crystal & symmetry & case & theory & remark & result \\
\hline
BeZnS$_2$ & Cm, monoclinic & - & HSE06 & - & volume per atom 17 A^3/atom \\
KMg$_2$Cd$_2$As$_3$ & R$\bar{3}$m, rhombohedral & neutral Ar interstitial, 32 atoms per supercell, pure elements as reference & PBEsol & - & formation energy E$_f$ 2.1 eV \\
Hf$_3$ZrO & P1, triclinic & - & r²SCAN & - & a-axis lattice constant 5.627 Å; cell length b 6.054 Å; c 6.054 Å \\
Cd$_2$Hg$_8$S$_5$Se$_5$ & Cm, monoclinic & - & SevenNet-l3i5 (machine-learned potential) & - & G$_{VRH}$ 13.33 GPa; E$_{VRH}$ 36.54 GPa; Poisson's ratio from the Hill-averaged bulk and shear moduli 0.371 \\
Hf$_3$Nb$_3$B$_4$ & Amm2, orthorhombic & - & LDA & doubtful: it includes the strain energy of another functional's geometry & excess enthalpy over a mechanical mixture of P4/mbm Nb$_3$B$_2$ and P4/mbm Hf$_3$B$_2$ -9.975 meV atom⁻¹ \\
Fr$_2$AgTlI$_6$ & Fm$\bar{3}$m, cubic & Tl-site Cd, 1/4 substitution & r²SCAN & - & a-axis lattice constant 11.99 Å; average distance from the impurity site to the 6 nearest atoms 3.015 Å; ΔV$_{atom}$/V$_{atom}$ -1.105 % \\
Ta$_2$Si (ditantalum silicide) & Pnma, orthorhombic & - & PBEsol & - & density of electronic states g(E) within roughly 0.4 eV on either side of the Fermi level 0.361 states/eV per atom \\
InRhF$_6$ & C2/m, monoclinic & - & r2SCAN+D3(BJ) & doubtful & hole conductivity effective mass (directional harmonic mean) 8.124 mₑ \\